DFT results

| Compound | Space group | Case | Method | Result | experiment |
|---|---|---|---|---|---|
| Al₂TiO₅ | P1̄, No. 2 | non-spin-polarized | r²SCAN | crystallographic density Dx 3.70 g/cm3; cohesive energy (E_coh) 6.50 eV per atom | Al2TiO5 (Cmcm): density = 3.73 g/cm³ (298 K) |
| LiCu₂VO₄ | Pmn2₁, No. 31 | - | HSE06 | maximum phonon frequency ω_max at Γ (HSE06, no NAC) 801 1/cm; IR intensity of the strongest mode (HSE06) 1268 km/mol per formula unit; volume-normalised total infrared band strength at the HSE06 level 56.37 km/mol per Å³; fraction of the total IR intensity in the strongest line (HSE06) 25 %; HSE06 frequency of the most intense IR mode 762 1/cm | - |